First-principles data

* CoSi in No. 198, freestanding 3.07-nm-thick (100)-oriented thin film, N = 56 atomic layers, both surfaces ending in Co/Si, truncated 1.32 Å above the next Co/Si layer, T = 300 K, J ∥ lower-conductance in-plane <100> axis, atomic-sphere-projected weights: r2SCAN meta-GGA (remark: magnetic here, unlike the bulk, perhaps spuriously; functionals differ widely on its moments) fraction of the ballistic conductance carried by layer 31 from the top (Co) 1.7 %, fraction of the ballistic conductance carried by layer 32 from the top (Si) 0.1 %, fraction of the ballistic conductance carried by layer 33 from the top (Si) 0.1 %, fraction of the ballistic conductance carried by layer 34 from the top (Co) 1.7 %, fraction of the ballistic conductance carried by layer 35 from the top (Co) 1.8 %, fraction of the ballistic conductance carried by layer 36 from the top (Si) 0.1 %
* bare Ge(100), with buckled dimers (p(2×2)), Mg atom (bonded to 7 C, and to Ge of the surface) of intact adsorbed MgCp2, coverage 0.78 per nm²: r2SCAN ΔSCF on r2SCAN+rVV10 geometries (remark: its lab check passed, but had no case like this; partly dissociated, with a bond stretched by over 18%; its calibration, in a metal, may not carry over) Mg 2p3/2 core-level binding energy (CLBE, from the surface's pre-adsorption vacuum level, aligned to one measured peak) 55.30 eV
* short-circuited Ru(0001)/HfO2(111)/Ru(0001) capacitor with a polar Pca2_1 film, 6 cation planes thick, hcp Ru strained to fit the film, abrupt single-domain model, polarization counted from cubic fluorite, with 1 O added for each outermost cation at its top interface, polarized toward the top interface: PBEsol with a finer k-mesh on r2SCAN+rVV10 geometries (remark: the same calculation in HSE06 missed its lab check) electron Schottky barrier height with polarization pointing away from the interface 1.88 eV, Schottky barrier for electrons Φ_Bn (P toward the contact) 2.65 eV, hole Schottky barrier height with polarization pointing away from the interface 2.50 eV, hole SBH at the interface on the head side of the polarization vector 1.74 eV
* a bilayer of GaSe-type Ga2SSe (S-Ga-Ga-Se from the bottom) on HfS2 in AbC BaaB stacking, sites lettered from the bottom, anions in capitals, strained to a common lattice: r2SCAN+rVV10 (remark: not checked against measurements) energy relative to AbC AccA stacking 9.70 meV per unit cell, interlayer spacing d (between the facing atomic planes) 3.155 Å, potential step ΔV (upper minus lower vacuum) 188.2 mV, interlayer shear mode of rigid layers 12.7 cm⁻¹, layer-breathing mode (LBM) frequency for rigid layers 28.1 cm⁻¹, interlayer charge transfer (electrons moved from the lower to the upper layer) 0.72 ×10¹² cm⁻²
* nickel diffusion along the (11-24)[1-100] symmetric tilt grain boundary in hexagonal close-packed ruthenium: r2SCAN meta-GGA (remark: this method missed its lab check) sum of migration energy along [1-100] and any defect formation energy 2.48 eV, sum of migration energy along [22-4-3] and any defect formation energy 2.16 eV, activation energy in the easiest direction minus the bulk value -2.66 eV, E_a,gb(min) − E_a,bulk + ΔE_seg -3.02 eV
* rhombohedral YOF in R-3m, Sr on Y's site: HSE06 hybrid DFT (remark: this charge state isn't settled) shortest Sr–O bond length, q = +3 2.39 Å, off-center displacement of Sr (charge state +3) 0.15 Å, shortest Sr–O bond length, q = +2 2.37 Å, off-center displacement of Sr (charge state +2) 0.13 Å, shortest Sr–O bond length, q = +1 2.38 Å, off-center displacement of Sr (charge state +1) 0.08 Å
* β-Si3N4(10-10) with 4.5 NH2 and 4.5 NH per nm², S atom (in SH; bonded to H, and to Si of the surface; donating an H bond to N) of the adsorbed product of the step NH2* + H2S → SH* + NH3, coverage 0.76 per nm²: HSE06 ΔSCF on r2SCAN+rVV10 geometries (remark: its lab check passed, but had no case like this; the product may have lower forms) S 2p3/2 core-level binding energy (CLBE, from the surface's pre-adsorption vacuum level, aligned to one measured peak) 166.10 eV
* Cl diffusion along the Σ7 (321)[-111] symmetric tilt grain boundary in fcc Ir: RPBE (remark: the same calculation in r2SCAN missed its lab check) energy barrier for migration along [-111] of the pair formed by Cl on an Ir site and an Ir vacancy 2.08 eV, energy barrier for migration along [1-45] of the pair formed by Cl on an Ir site and an Ir vacancy 2.33 eV